Relaxed structures from a DFT study of N on O's site near the interface of amorphous HfO2 on amorphous InGa3Zn2O8

They can include metastable forms and reference structures, such as a clean host or a free molecule. Learned potentials proposed many of the starting structures, and made any amorphous part.

A periodic cell (Ga30Hf40In10NO159Zn20, charge +5), relaxed in HSE06:
260
Lattice="11 0 0 0 11 0 0 0 25.96" pbc="T T T"
O 6.37 8.239 0.015
Ga 0.848 4.878 0.226
O 0.578 1.344 0.486
Ga 1.825 9.252 0.593
O 4.528 5.66 0.698
O 0.672 7.842 0.749
O 4.431 10.884 0.667
O 3.486 8.389 0.929
Zn 4.828 1.818 0.954
O 10.228 5.769 0.981
In 9.681 2.36 1.089
O 7.645 9.89 1.389
O 1.827 5.513 1.71
O 7.239 5.769 1.681
Zn 7.263 0.782 1.787
Zn 7.123 7.857 1.825
In 9.743 9.793 1.923
O 0.96 10.258 1.913
O 3.19 1.903 2.089
Zn 5.76 4.5 2.091
Ga 4.582 9.698 2.123
Ga 1.406 1.249 2.191
O 6.209 2.542 2.157
Ga 0.455 6.737 2.323
O 9.14 7.754 2.316
Zn 2.695 3.779 2.377
O 9.327 0.805 2.51
In 3.444 6.749 2.456
O 0.827 3.071 2.59
O 8.865 3.565 2.559
Ga 8.925 5.414 2.552
O 5.29 7.998 2.834
O 5.79 10.982 3.063
O 1.653 7.809 3.216
O 4.164 4.753 3.3
O 3.336 10.113 3.401
O 10.591 5.678 3.591
Zn 4.08 0.965 3.654
Zn 7.533 2.732 3.674
Ga 1.513 9.633 3.674
O 1.158 0.64 4.029
Ga 0.388 4.075 4.097
O 10.261 9.576 4.096
O 8.123 5.968 4.235
In 10.07 0.75 4.514
In 9.048 7.836 4.464
Ga 6.747 10.529 4.536
O 3.614 6.884 4.694
Ga 5.502 7.742 4.699
O 7.118 8.758 4.711
O 8.008 0.866 4.992
O 10.345 2.852 5.028
O 6.536 3.486 5.083
O 1.867 4.613 5.142
Ga 3.694 5.02 5.112
O 3.659 1.835 5.256
Ga 7.227 5.085 5.534
O 1.72 9.383 5.555
O 5.824 6.241 5.72
Ga 2.801 7.987 5.923
In 1.965 0.914 5.989
O 5.888 0.069 6.065
Zn 5.058 2.713 6.18
O 4.592 8.555 6.329
O 9.838 7.664 6.375
Zn 10.985 9.217 6.421
O 10.778 0.204 6.518
Ga 7.474 0.915 6.83
Ga 10.534 3.037 6.828
O 4.066 4.398 6.875
Zn 1.686 5.122 7.096
O 10.795 4.787 7.237
O 8.106 5.031 7.171
Ga 4.75 10.194 7.174
O 1.208 2.398 7.271
Ga 9.578 6.152 7.361
O 2.112 7.11 7.363
Zn 5.527 7.058 7.435
O 3.067 10.869 7.482
O 9.13 2.086 7.604
O 6.334 2.177 7.585
O 8.289 10.548 7.864
Ga 9.959 0.339 8.221
O 7.085 7.502 8.424
In 7.756 3.462 8.546
O 0.387 9.676 8.523
O 5.724 10.238 8.715
Ga 4.265 4.477 8.816
Ga 7.369 9.231 8.944
Ga 2.188 10.145 8.949
Zn 1.915 2.235 8.97
O 4.484 6.402 8.988
O 9.976 6.671 9.083
Ga 2.694 7.128 9.146
Zn 5.553 1.258 9.223
O 2.289 5.171 9.165
O 3.868 2.695 9.28
O 3.404 8.894 9.525
O 6.141 4.444 9.643
Ga 10.598 8.351 9.556
O 10.029 0.753 10.038
O 7.283 1.821 10.011
O 2.118 0.587 10.056
O 8.993 9.081 10.127
In 6.3 6.539 10.239
O 1.176 7.661 10.337
O 8.885 4.04 10.395
O 0.877 2.846 10.598
Ga 9.485 5.773 10.617
Ga 1.566 4.521 10.735
O 6.414 8.761 10.713
Ga 4.748 9.683 10.733
O 4.923 0.506 10.914
Ga 8.438 0.784 10.96
Zn 0.585 0.49 11.224
Zn 7.174 3.41 11.198
In 3.506 1.925 11.28
O 8.127 6.708 11.356
O 3.212 4.134 11.54
O 0.054 5.291 11.526
Ga 8.037 8.63 11.754
In 10.256 3.075 12.026
O 5.234 6.309 12.039
Ga 1.147 8.046 12.175
O 0.913 9.83 12.171
O 8.207 10.501 12.252
O 8.41 2.02 12.433
O 4.182 9.094 12.397
Ga 3.72 5.512 12.582
O 2.221 6.674 12.941
O 0.112 1.38 13.034
N 6.209 3.458 12.957
O 2.948 1.091 13.073
O 5.146 2.895 13.096
O 10.591 7.492 13.078
Zn 5.549 7.895 13.135
O 1.22 3.873 13.404
O 7.415 8.355 13.499
O 9.545 4.332 13.609
Zn 3.34 10.241 13.644
Hf 0.138 5.64 13.679
Zn 0.128 10.361 13.782
Hf 8.107 0.597 14.014
O 6.691 3.929 14.013
Hf 1.682 2.146 14.173
O 3.964 5.347 14.422
Zn 8.685 7.638 14.63
O 1.907 8.861 14.601
O 9.544 10.629 14.918
Hf 2.928 7.173 14.991
O 4.871 7.851 15.03
O 6.545 0.103 15.141
O 8.823 2.167 15.257
O 9.629 6.109 15.291
O 1.105 0.258 15.37
Hf 8.599 4.226 15.385
O 1.291 5.898 15.383
O 3.499 2.562 15.463
O 4.118 10.394 15.472
Hf 5.013 4.157 15.643
O 0.773 2.675 15.994
O 6.859 5.259 16.095
Hf 5.831 9.259 16.099
Hf 10.366 1.166 16.248
Hf 4.863 1.019 16.335
O 7.659 8.27 16.392
Hf 1.336 9.519 16.525
O 6.033 2.67 16.642
O 10.778 8.06 16.792
Hf 0.001 6.029 16.925
O 2.583 7.784 16.865
O 9.753 4.355 17.029
Hf 2.334 3.131 17.254
O 4.074 4.413 17.312
O 10.656 10.495 17.463
Hf 6.744 6.514 17.709
O 5.333 7.96 17.748
O 5.606 10.717 17.704
Hf 9.158 8.859 17.813
O 2.552 10.17 17.943
O 3.838 1.827 17.966
O 9.743 1.841 18.017
O 1.403 4.753 17.983
O 8.166 10.511 18.331
O 1.411 2.054 18.637
Hf 5.412 3.267 18.746
O 8.361 7.113 18.667
Hf 3.445 8.214 18.677
Hf 10.439 3.574 18.937
O 6.172 5.093 18.89
O 10.676 5.965 18.966
O 1.533 7.834 19.304
Hf 9.899 0.312 19.416
Hf 2.798 0.622 19.448
Hf 6.557 0.181 19.612
O 3.621 6.395 19.627
O 9.998 9.066 19.642
O 6.954 2.3 19.653
O 8.841 4.398 19.853
Hf 1.582 5.837 19.963
O 4.739 1.021 20.172
O 3.525 9.587 20.173
O 0.845 10.932 20.215
O 4.345 3.596 20.377
O 10.028 2.104 20.48
O 0.709 4.03 20.5
Hf 9.363 6.312 20.479
O 8.319 0.197 20.732
Hf 0.776 8.975 20.8
O 6.247 9.75 21.032
O 2.465 1.744 21.213
Hf 4.506 5.399 21.329
Hf 7.772 3.361 21.353
O 0.205 6.869 21.357
O 8.172 7.631 21.413
Hf 0.625 2.289 21.663
O 6.526 4.939 21.735
O 2.495 5.675 21.783
O 5.263 7.211 22.01
Hf 4.431 9.123 21.972
Hf 8.181 9.606 22.003
Hf 4.307 2.057 22.061
O 10.306 9.565 22.139
O 8.928 5.251 22.241
O 2.278 8.508 22.188
O 6.32 2.23 22.454
O 4.277 0.031 22.61
O 4.169 4.018 22.904
Hf 7.178 6.599 22.906
O 8.757 2.736 23.012
O 0.511 3.465 23.248
Hf 1.611 6.833 23.19
O 0.477 0.935 23.325
O 7.226 8.623 23.557
O 8.699 10.711 23.692
Hf 9.648 4.353 23.97
Hf 10.711 10.191 23.991
O 3.193 1.745 24.14
O 0.289 8.221 24.061
O 4.288 8.932 24.083
Hf 7.163 2.111 24.412
O 5.817 5.901 24.425
O 3.126 6.353 24.403
O 0.297 5.786 24.536
O 8.602 6.341 24.532
Hf 3.925 10.872 24.636
O 6.095 0.274 24.66
Hf 1.288 2.197 24.773
Hf 4.147 4.433 24.859
O 1.902 10.289 25.042
O 8.057 3.819 25.139
Hf 7.473 9.915 25.254
O 5.453 2.96 25.364
Hf 4.665 7.421 25.383
Hf 10.152 7.325 25.481
O 10.681 3.482 25.606
O 2.341 3.83 25.6
O 9.604 9.347 25.663
Zn 7.231 5.431 25.774
O 8.189 1.191 25.948

A periodic cell (Ga30Hf40In10NO159Zn20, charge +5), relaxed in HSE06:
260
Lattice="11 0 0 0 11 0 0 0 25.96" pbc="T T T"
O 6.371 8.241 0.016
Ga 0.846 4.88 0.226
O 0.579 1.348 0.485
Ga 1.826 9.255 0.593
O 4.529 5.665 0.698
O 4.428 10.886 0.667
O 0.67 7.847 0.753
O 3.486 8.391 0.929
Zn 4.828 1.818 0.959
O 10.229 5.772 0.982
In 9.684 2.363 1.091
O 7.645 9.895 1.387
O 1.829 5.514 1.709
O 7.236 5.769 1.685
Zn 7.265 0.786 1.786
Zn 7.122 7.859 1.827
In 9.742 9.792 1.923
O 0.961 10.261 1.912
O 3.189 1.904 2.091
Zn 5.764 4.498 2.102
Ga 4.58 9.7 2.124
Ga 1.406 1.249 2.19
O 6.212 2.542 2.159
Ga 0.459 6.738 2.324
O 9.132 7.753 2.318
Zn 2.693 3.78 2.379
O 9.329 0.806 2.509
In 3.447 6.75 2.457
O 0.825 3.072 2.59
O 8.866 3.569 2.559
Ga 8.924 5.419 2.556
O 5.289 7.999 2.836
O 5.788 10.983 3.058
O 1.656 7.81 3.216
O 4.163 4.752 3.3
O 3.334 10.115 3.403
O 10.592 5.682 3.591
Zn 4.079 0.965 3.658
Zn 7.539 2.732 3.678
Ga 1.509 9.634 3.675
O 1.156 0.641 4.029
Ga 0.384 4.076 4.097
O 10.261 9.574 4.089
O 8.128 5.966 4.245
In 10.07 0.748 4.513
In 9.049 7.837 4.468
Ga 6.748 10.531 4.529
O 3.613 6.88 4.695
Ga 5.505 7.742 4.701
O 7.119 8.761 4.71
O 8.006 0.872 4.985
O 10.339 2.854 5.026
O 6.531 3.489 5.078
O 1.863 4.613 5.144
Ga 3.691 5.018 5.113
O 3.653 1.84 5.255
Ga 7.227 5.082 5.543
O 1.716 9.381 5.554
O 5.828 6.244 5.722
Ga 2.8 7.986 5.919
In 1.959 0.918 5.988
O 5.882 0.08 6.051
Zn 5.053 2.719 6.179
O 4.591 8.555 6.324
O 9.83 7.667 6.385
Zn 10.99 9.211 6.436
O 10.777 0.2 6.516
Ga 7.467 0.925 6.823
Ga 10.523 3.047 6.826
O 4.066 4.402 6.876
Zn 1.68 5.13 7.095
O 10.789 4.795 7.233
O 8.1 5.022 7.184
Ga 4.747 10.198 7.157
O 1.194 2.398 7.268
Ga 9.565 6.154 7.372
O 2.108 7.119 7.365
Zn 5.52 7.055 7.438
O 3.063 10.868 7.478
O 9.122 2.092 7.604
O 6.327 2.181 7.581
O 8.284 10.553 7.849
Ga 9.95 0.349 8.21
O 7.089 7.491 8.418
O 0.389 9.669 8.525
In 7.743 3.459 8.573
O 5.724 10.229 8.694
Ga 4.266 4.476 8.822
Ga 7.363 9.228 8.919
Ga 2.188 10.145 8.946
Zn 1.915 2.236 8.96
O 4.481 6.403 8.992
O 9.975 6.667 9.094
Ga 2.689 7.126 9.149
Zn 5.548 1.242 9.21
O 2.283 5.173 9.154
O 3.864 2.688 9.268
O 3.393 8.89 9.538
Ga 10.594 8.351 9.562
O 6.131 4.439 9.654
O 10.026 0.766 10.027
O 7.277 1.806 9.993
O 2.115 0.587 10.053
O 8.983 9.092 10.108
In 6.303 6.527 10.242
O 8.863 4.038 10.427
O 1.166 7.652 10.353
O 0.884 2.852 10.589
Ga 9.486 5.766 10.629
Ga 1.577 4.524 10.731
O 6.401 8.753 10.695
Ga 4.738 9.668 10.741
O 4.908 0.49 10.896
Ga 8.427 0.768 10.936
Zn 0.581 0.489 11.208
In 3.507 1.925 11.267
Zn 7.126 3.357 11.259
O 8.137 6.72 11.359
O 3.243 4.147 11.501
O 0.064 5.281 11.535
Ga 8.013 8.645 11.727
In 10.231 3.058 11.974
O 5.236 6.322 12.042
O 0.842 9.816 12.147
Ga 1.14 8.044 12.19
O 8.184 10.502 12.234
O 8.399 2.006 12.411
O 4.202 9.087 12.417
O 5.546 2.989 12.584
Ga 3.732 5.503 12.582
O 2.219 6.671 12.944
O 0.147 1.409 13.011
O 2.996 1.1 13.076
O 10.592 7.464 13.126
Zn 5.584 7.881 13.156
O 1.365 3.9 13.407
O 7.06 4.064 13.514
O 7.456 8.357 13.497
N 5.973 3.488 13.624
O 9.675 4.257 13.647
Hf 0.22 5.588 13.692
Zn 3.395 10.255 13.659
Zn 0.155 10.4 13.779
Hf 8.098 0.595 13.998
Hf 1.714 2.154 14.164
O 3.981 5.362 14.424
Zn 8.898 7.632 14.404
O 1.91 8.868 14.585
O 9.551 10.643 14.892
Hf 2.945 7.193 14.987
O 4.889 7.862 15.037
O 6.541 0.11 15.134
O 8.8 2.165 15.25
O 9.656 6.09 15.277
O 1.115 0.266 15.367
Hf 8.621 4.231 15.369
O 1.325 5.9 15.41
O 3.518 2.57 15.451
O 4.113 10.402 15.49
Hf 4.993 4.201 15.708
O 0.766 2.683 15.97
O 6.851 5.246 16.003
Hf 5.858 9.262 16.114
Hf 10.361 1.173 16.233
Hf 4.874 1.028 16.328
O 7.655 8.275 16.409
Hf 1.346 9.525 16.521
O 6.031 2.696 16.643
O 10.792 8.059 16.783
Hf 10.999 6.028 16.926
O 2.605 7.8 16.858
O 9.73 4.364 17.04
Hf 2.318 3.113 17.252
O 4.013 4.403 17.349
O 10.657 10.498 17.444
Hf 6.782 6.524 17.647
O 5.62 10.725 17.703
O 5.345 7.943 17.75
Hf 9.159 8.859 17.792
O 3.836 1.817 17.957
O 9.748 1.844 18.005
O 1.37 4.723 17.988
O 2.55 10.166 17.951
O 8.175 10.515 18.327
O 1.407 2.034 18.632
O 8.371 7.109 18.657
Hf 3.457 8.206 18.678
Hf 5.412 3.251 18.759
O 6.202 5.064 18.782
Hf 10.436 3.575 18.936
O 10.679 5.976 18.967
O 1.545 7.828 19.303
Hf 9.908 0.309 19.404
Hf 2.805 0.615 19.447
Hf 6.568 0.182 19.612
O 3.625 6.388 19.637
O 10.006 9.066 19.629
O 6.964 2.3 19.66
O 8.844 4.402 19.859
Hf 1.58 5.832 19.965
O 4.748 1.038 20.166
O 3.548 9.588 20.166
O 0.852 10.928 20.218
O 4.359 3.615 20.389
O 10.034 2.099 20.472
O 0.707 4.028 20.501
Hf 9.36 6.318 20.473
O 8.33 0.193 20.726
Hf 0.771 8.97 20.794
O 6.251 9.759 21.038
O 2.47 1.752 21.206
Hf 7.77 3.371 21.355
Hf 4.494 5.409 21.354
O 0.203 6.871 21.356
O 8.171 7.638 21.409
Hf 0.626 2.286 21.659
O 6.523 4.954 21.714
O 2.481 5.67 21.79
O 5.262 7.22 22.019
Hf 4.434 9.13 21.973
Hf 8.185 9.61 22.004
Hf 4.307 2.064 22.064
O 10.306 9.562 22.139
O 8.922 5.258 22.244
O 2.281 8.51 22.181
O 6.319 2.242 22.459
O 4.277 0.038 22.608
O 4.166 4.022 22.915
Hf 7.181 6.605 22.906
O 8.758 2.74 23.011
O 0.508 3.464 23.246
Hf 1.609 6.841 23.192
O 0.48 0.935 23.323
O 7.23 8.625 23.558
O 8.702 10.715 23.693
Hf 9.648 4.357 23.968
Hf 10.712 10.193 23.99
O 3.191 1.749 24.139
O 0.29 8.225 24.064
O 4.288 8.939 24.084
Hf 7.164 2.116 24.414
O 5.818 5.904 24.424
O 3.127 6.358 24.402
O 0.297 5.789 24.536
O 8.602 6.346 24.535
Hf 3.924 10.878 24.636
O 6.096 0.278 24.66
Hf 1.287 2.201 24.771
Hf 4.147 4.437 24.87
O 1.903 10.291 25.041
O 8.055 3.825 25.136
Hf 7.474 9.918 25.255
O 5.452 2.962 25.369
Hf 4.666 7.426 25.382
Hf 10.151 7.327 25.483
O 10.68 3.486 25.606
O 2.339 3.833 25.602
O 9.605 9.35 25.663
Zn 7.23 5.436 25.777
O 8.191 1.196 25.947

A periodic cell (Ga30Hf40In10O160Zn20), relaxed in r2SCAN:
260
Lattice="11 0 0 0 11 0 0 0 25.96" pbc="T T T"
Ga 0.862 4.805 0.206
O 0.603 1.248 0.36
O 4.532 5.63 0.644
Ga 1.837 9.231 0.583
O 0.666 7.829 0.726
O 4.333 10.911 0.665
O 10.245 5.74 0.942
O 3.502 8.374 0.921
Zn 4.775 1.842 0.971
In 9.732 2.369 1.123
O 7.62 9.896 1.348
Zn 7.263 0.804 1.745
O 1.842 5.425 1.698
O 7.207 5.789 1.656
Zn 7.086 7.88 1.84
In 9.735 9.771 1.89
O 0.998 10.253 1.904
Ga 1.393 1.21 2.123
O 3.149 1.953 2.137
O 6.215 2.55 2.114
Zn 5.753 4.501 2.095
Ga 4.542 9.705 2.127
Ga 0.511 6.693 2.283
O 9.075 7.723 2.307
O 0.581 2.955 2.389
O 9.312 0.792 2.494
Ga 8.887 5.497 2.546
In 3.472 6.699 2.511
O 8.858 3.627 2.564
Zn 2.661 3.762 2.71
O 5.26 7.996 2.877
O 5.767 10.996 3.029
O 1.694 7.794 3.162
O 4.276 4.837 3.353
O 3.322 10.102 3.44
O 10.582 5.704 3.558
Zn 4.05 0.947 3.695
Zn 7.548 2.741 3.661
Ga 1.481 9.607 3.729
Ga 0.21 3.99 3.924
O 1.181 0.674 4.027
O 10.327 9.57 4.005
O 8.133 5.989 4.264
In 10.101 0.739 4.535
In 9.098 7.858 4.502
Ga 6.768 10.589 4.507
O 1.949 4.229 4.559
Ga 5.519 7.794 4.745
O 7.149 8.817 4.676
O 3.504 6.815 4.861
O 8.034 0.935 4.952
O 10.287 2.884 5.062
O 6.57 3.498 5.076
Ga 3.542 4.957 5.194
O 3.697 1.897 5.261
Ga 7.23 5.097 5.573
O 1.667 9.301 5.597
O 5.915 6.354 5.777
O 5.922 0.161 6.033
In 1.94 1.101 6.02
Ga 2.819 7.996 6.081
Zn 5.099 2.77 6.203
O 4.633 8.594 6.365
O 9.768 7.833 6.468
O 10.852 0.255 6.559
Zn 0.047 9.258 6.693
Ga 7.527 1.038 6.814
Ga 10.517 3.287 6.848
O 4.132 4.416 6.892
O 10.519 5.08 7.189
Ga 4.804 10.268 7.154
O 1.153 2.562 7.336
O 7.906 5.118 7.317
Zn 5.702 7.101 7.508
O 3.109 10.949 7.452
O 9.152 2.229 7.623
O 6.367 2.251 7.606
Ga 9.128 6.535 7.623
O 2.108 7.402 7.675
O 8.386 10.679 7.846
Zn 0.995 5.835 7.979
Ga 10.01 0.557 8.259
O 7.448 7.54 8.339
In 7.743 3.53 8.744
O 0.469 9.82 8.694
O 5.852 10.268 8.656
Ga 4.267 4.518 8.841
Ga 7.516 9.326 8.905
Zn 1.992 2.319 8.991
O 4.637 6.471 9.03
Ga 2.298 10.248 8.965
Zn 5.556 1.291 9.185
O 10.276 6.891 9.16
O 3.928 2.703 9.267
O 2.346 5.318 9.343
Ga 2.889 7.274 9.407
O 3.566 9.036 9.563
O 6.118 4.423 9.925
Ga 10.808 8.635 9.995
O 2.231 0.66 10.114
O 9.985 0.965 10.121
O 7.202 1.928 10.081
O 9.031 9.259 10.188
O 9.023 4.191 10.337
In 6.44 6.482 10.36
O 0.933 2.911 10.578
Ga 9.674 5.887 10.626
O 1.426 7.79 10.619
O 6.478 8.712 10.633
Ga 4.865 9.692 10.792
O 5.073 0.491 10.928
Ga 1.719 4.506 10.925
Ga 8.336 0.853 10.983
Zn 0.661 0.587 11.191
In 3.71 1.934 11.405
O 8.306 6.823 11.373
O 3.456 4.123 11.477
O 0.194 5.348 11.564
Zn 6.738 3.305 11.666
Ga 8.037 8.756 11.749
In 10.134 3.07 11.8
O 0.366 9.733 11.936
O 5.33 6.361 12.116
O 8.021 10.624 12.305
O 8.228 2.164 12.438
Ga 1.311 8.161 12.507
O 4.333 9.093 12.457
Ga 3.91 5.407 12.656
O 0.039 1.456 12.925
O 2.824 0.884 12.984
O 5.197 2.817 13.009
O 2.358 6.538 13.005
O 10.733 7.404 13.225
O 1.541 3.839 13.323
Zn 5.672 7.874 13.251
O 7.538 8.355 13.51
Zn 10.693 10.527 13.527
O 9.82 4.179 13.594
Hf 0.334 5.488 13.682
Zn 3.438 10.188 13.708
Hf 7.777 0.811 14.039
O 5.765 1.955 14.093
Hf 1.68 2.061 14.107
O 7.008 4.343 14.067
Zn 9.014 7.528 14.221
O 1.986 8.716 14.334
O 4.095 5.254 14.492
O 9.317 10.762 14.833
Hf 3.043 7.01 14.999
O 4.922 7.802 15.073
O 0.947 0.132 15.157
Hf 5.426 3.891 15.198
Hf 8.597 4.258 15.229
O 9.696 6.062 15.234
O 8.725 2.202 15.279
O 6.489 10.913 15.309
O 3.403 2.372 15.384
O 1.395 5.76 15.44
O 3.941 10.289 15.58
O 0.753 2.591 15.911
Hf 10.28 1.147 16.147
Hf 4.796 0.995 16.223
Hf 5.809 9.208 16.232
O 6.88 5.067 16.439
Hf 1.3 9.514 16.368
O 7.551 8.189 16.527
O 6.058 2.53 16.691
O 10.764 8.046 16.697
O 2.545 7.822 16.772
Hf 0.01 5.994 16.897
O 9.814 4.346 17.023
Hf 2.402 3.151 17.128
O 4.163 4.297 17.11
O 10.603 10.468 17.358
Hf 6.703 6.493 17.784
O 5.24 7.91 17.831
Hf 9.127 8.81 17.751
O 5.473 10.663 17.761
O 3.805 1.799 17.913
O 2.375 10.167 17.91
O 9.708 1.809 17.957
O 1.447 4.748 17.967
O 8.117 10.464 18.282
Hf 5.394 3.416 18.522
O 1.39 2.108 18.574
Hf 3.35 8.235 18.616
O 8.366 7.074 18.699
Hf 10.448 3.543 18.845
O 10.672 5.943 18.935
O 5.963 5.256 19.16
Hf 9.827 0.285 19.344
O 1.457 7.798 19.25
Hf 2.735 0.653 19.365
O 3.552 6.399 19.528
Hf 6.468 0.186 19.551
O 6.873 2.282 19.586
O 9.987 9.064 19.59
O 8.811 4.367 19.798
Hf 1.573 5.795 19.915
O 4.654 0.911 20.172
O 3.371 9.563 20.162
O 0.764 10.973 20.189
O 4.318 3.496 20.251
O 9.931 2.089 20.431
Hf 9.367 6.263 20.448
O 0.667 4.002 20.474
O 8.268 0.177 20.691
Hf 0.785 8.986 20.736
O 6.202 9.708 20.981
Hf 4.587 5.339 21.117
O 2.419 1.721 21.173
Hf 7.768 3.243 21.258
O 0.21 6.84 21.33
O 8.169 7.598 21.379
Hf 0.564 2.233 21.582
O 6.561 4.846 21.732
O 2.554 5.646 21.709
O 5.269 7.158 21.921
Hf 4.397 9.077 21.922
Hf 8.151 9.573 21.947
Hf 4.29 2.015 21.973
O 10.292 9.517 22.093
O 8.96 5.242 22.222
O 2.25 8.477 22.174
O 6.308 2.126 22.398
O 4.256 10.979 22.577
O 4.206 3.984 22.808
Hf 7.166 6.547 22.859
O 8.738 2.682 22.973
Hf 1.603 6.77 23.114
O 0.464 3.417 23.169
O 0.465 0.874 23.251
O 7.194 8.592 23.512
O 8.684 10.671 23.646
Hf 9.626 4.314 23.923
Hf 10.705 10.138 23.948
O 0.279 8.169 24.015
O 4.297 8.888 24.039
O 3.176 1.693 24.079
Hf 7.146 2.081 24.378
O 5.808 5.883 24.376
O 3.113 6.331 24.359
O 0.29 5.735 24.488
O 8.578 6.334 24.511
Hf 3.907 10.832 24.602
O 6.075 0.226 24.658
Hf 1.272 2.16 24.686
Hf 4.145 4.402 24.763
O 1.902 10.2 24.978
O 8 3.824 25.066
Hf 7.462 9.872 25.214
O 5.423 2.915 25.314
Hf 10.157 7.274 25.441
Hf 4.643 7.378 25.371
O 2.324 3.809 25.459
O 10.664 3.44 25.551
O 9.592 9.306 25.626
Zn 7.199 5.428 25.758
O 8.201 1.198 25.903
O 6.354 8.21 25.957
